Computed values

When ZrGaH₃ in No. 63 is calculated with GGA-PBEsol, the heat of formation is -0.32 eV per atom.

When a (110)-oriented MgNi₂Sn surface in No. 225 (thickness t = 6.6 Å) is calculated with GGA-PBE, the vacuum work function is 4.26 eV.

When cotunnite-type CaH2 in Pnma is calculated with PBE0@PBE, the calculated direct band gap is 5.740 eV.

When a neutral Mg vacancy (site 1 of 2) in MgZnO2 in Cm (36-atom cell, from the pure elements) is calculated with r²SCAN, the ΔE_f is 8.76 eV.

We ran GGA-PBE on CuAl3 in C2/m and found that its electronic density of states near the Fermi level (within about 0.2 eV) is 0.338 states/eV per atom and its mean Fermi speed is 11.34 10⁵ m/s.

We ran GGA-PBE on an O_N center (site 2 of 4) in YSc₇N₈ in No. 10 (site fraction 1/16) and found that its calculated energy gap between occupied and unoccupied states is 0.000 eV.

When a (010)-oriented NiSi surface in No. 59 (thickness t = 6.5 Å) is calculated with LDA (remark: doubtful: it includes the strain energy of another functional's geometry), the specific surface energy is 2.09 J m⁻².

When a (100)-oriented FeNiB₂ surface in No. 31 (thickness t = 9.2 Å) is calculated with GGA-PBE (remark: doubtful), the vacuum work function is 5.08 eV.

We ran PBEsol+D3(BJ) on a 2D sheet of Ga₄TeSe₃ (remark: doubtful: it includes the strain energy of another functional's geometry) and found that its mixing energy relative to isostructural GaTe and GaSe sheets is 13.67 meV atom⁻¹.

We ran GGA-PBE on Sc₃GaAl₄N₈ in No. 166 and found that its a-axis length is 6.049 Å and its lattice constant c is 14.83 Å.

We ran r²SCAN on the (110) surface of ScInN2 in P4/mmm (9.1 Å film) and found that its electron affinity is 3.50 eV.

When a neutral Zn_Ga center in MgZnGa₄O₈ in No. 216 (cell size N_atoms = 28) is calculated with GGA-PBE, the mean outward relaxation of the nearest neighbours around the defect is 0.056 Å and the displacement d_max of the most displaced host atom is 0.061 Å.